Calculated properties

Calculations on O(i) in β-silicon nitride (charge -1, spin 1/2, about Cs symmetry, nucleus: N with 3 Si at 1.70 to 1.77 Å, 2.52 Å from the atom with the most spin, mean of 2 alike) with r2SCAN on HSE06 geometries (remark: this charge is never the stable one; in a test radical the isotropic part was over 25% off the all-electron value) yield a ¹⁴N isotropic hyperfine coupling constant of -1.47 MHz and a ¹⁴N dipolar HFCC A_dip (A∥ = A_iso + 2A_dip) of 0.29 MHz.